DFT results

| compound | system | functional | Δz of Pt from the topmost clean-surface atoms (positive outward) [Å] | off-site relaxation distance of platinum [Å] | minimum Pt–Si interatomic distance [Å] | minimum Pt–Ti interatomic distance [Å] | AIM atomic charge q_Pt [e] | maximum displacement of the host atoms [Å] |
|---|---|---|---|---|---|---|---|---|
| one Pt atom filling a single Ti vacancy 3.1 Å beneath the Si/Ti-terminated (210) facet of TiSi | axes b < c < a | rev-vdW-DF2 | -2.69 | 0.47 | 2.53 | 2.73 | -1.11 | 0.30 |